## (1 1 0)-oriented Zr$_{5}$FeZn$_{4}$ surface (P4/mmm, tetragonal), film thickness 9.2 Å
PBEsol results
magnetic moment: 0.0 μB/atom

## Ba2InO3Br (P4/nmm), (100) surface, 8.5 Å film
r2SCAN results
surface energy: 0.7 J/m2

## Rh$_{2}$CuGe (Fm$\bar{3}$m, cubic), neutral vacant germanium site, 32-atom supercell, elemental reference states
TPSS results
remark: doubtful: it includes the strain energy of another functional's geometry
formation energy: 3.9 eV

## K$_{2}$NaCoN$_{6}$O$_{12}$ (Fm$\bar{3}$, cubic), neutral vacant oxygen site, simulation box of 44 atoms
optB88-vdW results
calculated widest gap near the Fermi level: 1.111 eV
calculated gap between filled and empty levels: 1.111 eV